Computed values

ZnMgP (No. 12) / DFT-r2SCAN / lowest optical phonon at the zone centre (negative if imaginary): 88.90 cm⁻¹
Hf2N (No. 164) / DFT-PBEsol / lowest optical phonon at the zone centre (negative if imaginary): 113.2 cm⁻¹ / resistivity from phonons at 300 K (in the basal plane): 46.94 μΩ cm / resistivity from phonons at 300 K (along c): 38.29 μΩ cm / electron-phonon coupling constant λ: 0.654 / electrons' mean free path at 300 K: 2.721 nm
NaKInGaF6 (F-43m) / DFT-HSE06 / lowest optical phonon at the zone centre (negative if imaginary): 33.08 cm⁻¹
Ni3Ca2 (No. 164) / DFT-HSE06 / lowest optical phonon at the zone centre (negative if imaginary): 81.33 cm⁻¹
Ge3C (No. 186) / PET-MAD-S 1.6 (machine-learned potential) / lowest optical phonon at the zone centre (negative if imaginary): 57.11 cm⁻¹
Sr2OPo (No. 129) / DFT-HSE06 / lowest optical phonon at the zone centre (negative if imaginary): 39.98 cm⁻¹
hexagonal diamond Si (No. 194), under biaxial strain of +1.5% in the (10-10) plane / DFT-PBEsol / lowest optical phonon at the zone centre (negative if imaginary): 99.77 cm⁻¹ / mean lattice thermal conductivity at 300 K: 95.11 W/(m K) / lattice thermal conductivity across the c axis at 300 K: 98.75 W/(m K) / lattice thermal conductivity along the c axis at 300 K: 87.82 W/(m K) / mean lattice thermal conductivity at 300 K with a single isotope of each element: 99.59 W/(m K) [experiment: unstrained Si (Fd-3m): thermal conductivity 150 W/(m K) (bulk), thermal conductivity 145 W/(m K); unstrained Si (diamond, Fd-3m): thermal conductivity 1.5 W/(cm K)]
Sn2CaTe3 (No. 71) / DFT-PBEsol / lowest optical phonon at the zone centre (negative if imaginary): 46.43 cm⁻¹
Ti3S3Se2Te (No. 146), under uniaxial strain of +1.2% in the [0001] direction / r²SCAN+D3(BJ) / lowest optical phonon at the zone centre (negative if imaginary): 101.8 cm⁻¹
ScRbO2 (No. 194) / DFT-PBEsol / lowest optical phonon at the zone centre (negative if imaginary): 70.01 cm⁻¹ / mean electronic relative permittivity: 4.124 / long-wavelength refractive index (mean over directions): 2.031 / birefringence (extraordinary less ordinary index): -0.125
GaGeSb (No. 164) / DFT-PBEsol / lowest optical phonon at the zone centre (negative if imaginary): 39.76 cm⁻¹
CuInTe2 (I-42d), -1% uniaxial strain along [100] / DFT-r2SCAN / lowest optical phonon at the zone centre (negative if imaginary): 51.06 cm⁻¹